compound, system, theory, remark, result
PtCoO2(01-12) on a MnAs(10-10) substrate, -, r2SCAN+rVV10, -, work of separation 1.51 J/m²; minimum interfacial distance 2.13 Å; work function of PtCoO2 minus that of MnAs 0.10 eV
I41/amd YSi2(001) on P4/nmm LaSF(001), -, r2SCAN+rVV10, -, minimum interfacial distance 2.81 Å; interface dipole -0.09 eV
a-Ta0.8Sn0.2O2.4/WSe2 monolayer heterojunction, -, r2SCAN meta-GGA, a learned potential made the glass; this method failed its lab check, gate insulator density ρ_ins 6.670 g/cm^3; relative permittivity of the insulating film at optical frequencies 3.860
PtCoO2(0001) on an ε-GaSe(0001) substrate, -, r2SCAN+rVV10, this method failed a lab check: work of separation, work of separation 1.90 J/m²
film of Cr(110) on FeB-type TiB(210), -, r2SCAN+rVV10, -, work of separation 4.15 J/m²; W_adh (upper limit 2 × metal surface energy) 4.15 J/m²; interfacial separation 1.80 Å
VIr3 contact on CdZnTe2(110), -, r2SCAN with HSE06 band edges, this method failed its lab check, φ_Bn 0.52 eV; φ_Bp 0.96 eV
AlSb(110) on a perovskite CaSnO3(100) substrate, -, r2SCAN+rVV10, -, work of separation 1.56 J/m²; minimum interfacial distance 1.72 Å; interface dipole -0.39 eV
O as an interstitial at the interface of CoSi2(001) on Si0.5Ge0.5(001), 1.62×10¹⁴ per cm², HSE06 hybrid DFT, an idealized interface; the same calculation in r2SCAN failed its lab check, ΔSBH for electrons (doped − undoped) 0.06 eV
Te(10-10)/SiC(110) [F-43m] interface, -, r2SCAN+rVV10 with HSE06 band edges, -, valence band step from SiC to Te 1.75 eV; conduction band step from SiC to Te -0.06 eV
"C54-TiSi2(010)//Si(001) interface, Al on Si site", 1.35×10¹⁴ per cm², r2SCAN meta-GGA, the contact is strongly strained; an idealized interface; this method failed its lab check, "relative energy when substituting for Si in the bulk-like region of Si (main interface site = 0) 1.66 eV; energy at the substitutional site in the seventh Si atomic layer relative to the main interface site 1.45 eV; dopant energy on the Si lattice site in the third Si atomic layer from the interface, relative to the primary interface site 0.75 eV; energy for Si-site substitution in the second atomic layer of Si with respect to the main interfacial site 0.39 eV; energy difference ΔE for Si-site substitution in the first Si atomic layer, measured from the main interface site 0.00 eV; −E_seg for a dopant on the Si site in bulk C54-TiSi2, with E_seg = E(main interface site) − E(bulk) 0.83 eV"
TaN(10-10) [P-6m2] on a tetragonal GeO2(100) substrate, -, r2SCAN+rVV10, -, minimum interfacial distance 2.05 Å; interface dipole -1.26 eV
Ti5Si4(101) contact on Li3Sb(110), -, r2SCAN+rVV10 with HSE06 band edges, this method failed a lab check: a barrier's change between two metals on one substrate, φ_Bn 0.25 eV; φ_Bp 0.78 eV